rhombohedral LiFeF6 [R-3, No. 148] by PBEsol -> GH 4.93 GPa, polycrystalline Young's modulus (Hill) 12.57 GPa, C11 8.93 GPa, C12 3.58 GPa, C13 5.86 GPa, C33 61.95 GPa